When ordered CoIn$_{0.5}$Ga$_{0.5}$ [P4/mmm, tetragonal] is calculated with DFT-r2SCAN, the per-atom electron population of the occupied Ga(4s) states is 1.1, the barycentre of the filled part of the Ga 4s band referenced to the Fermi energy is -7.52 eV, the per-atom electron population of the occupied Ga(4p) states is 2.4 and the barycentre of the filled part of the Ga 4p band referenced to the Fermi energy is -4.30 eV. When Sc₃AuN [C2/c] is calculated with DFT-r2SCAN, the per-atom electron population of the occupied Sc(3d) states is 1.8, the barycentre of the filled part of the Sc 3d band referenced to the Fermi energy is -2.07 eV, the per-atom electron population of the occupied Au(5d) states is 9.5, the barycentre of the filled part of the Au 5d band referenced to the Fermi energy is -4.88 eV, the per-atom electron population of the occupied N(2p) states is 4.3 and the barycentre of the filled part of the N 2p band referenced to the Fermi energy is -3.99 eV. When ThMgSn [I4/mmm, tetragonal] is calculated with DFT-r2SCAN, the per-atom electron population of the occupied Sn(5p) states is 3.3 and the barycentre of the filled part of the Sn 5p band referenced to the Fermi energy is -2.40 eV. We ran DFT-r2SCAN on HfMn$_4$Ge$_6$ [Fmm2, orthorhombic] and found that its per-atom electron population of the occupied Hf(5d) states is 2.9, its barycentre of the filled part of the Hf 5d band referenced to the Fermi energy is -2.76 eV, its per-atom electron population of the occupied Mn(3d) states is 6.0, its barycentre of the filled part of the Mn 3d band referenced to the Fermi energy is -2.27 eV, its per-atom electron population of the occupied Ge(4s) states is 1.5 and its barycentre of the filled part of the Ge 4s band referenced to the Fermi energy is -8.89 eV.